DFT results

monoclinic AuCs4IBrCl [P2/m, #10] was studied in DD-r2SCANH, where its computed band gap E_g equals 5.30 eV.
trigonal BeS [P-3m1, #164] ((0001) plane strained biaxially by -1%) was studied in HSE06+D3, where its cell volume per atom equals 15.5 Å³ per atom.
tetragonal AlBP2 [P-4m2, #115] (ε_[110] = -1.5%, uniaxial) was studied in PBEsol+D3, where its computed direct band gap equals 0.682 eV.
Within rVV10, trigonal PtO2 [P-3m1, #164] (constrained to the NiO2 lattice) (remark: doubtful: it relaxed to a cell whose proportions differ from the given one's by over 8%) is found to have a lowest optical phonon frequency at Γ (imaginary shown as negative) of 554.6 cm^-1.